{"formula": "α-quartz SiO2 (10-10) slab, vicinal silanol coverage 7.6 nm⁻²", "case": "etch step (*O)2SiF2 + HF(g) + HF(g) → (*O)SiF3 + *OH + HF(g) (HF breaking the Si-O back bond, with a second HF as the proton's relay; once the site has reacted with 1 HF), simulation cell of 1.31 nm²", "xc": "r2SCAN+rVV10", "E_HOMO (slab, before reaction, vs. vacuum) [eV]": -8.29, "lowest unoccupied level of the slab relative to the vacuum level before reaction [eV]": -2.08, "E_HOMO of the reacted slab (E_vac = 0, any gas product removed) [eV]": -8.26, "lowest unoccupied energy level of the slab relative to vacuum after the reaction step and removal of any gaseous product [eV]": -2.05}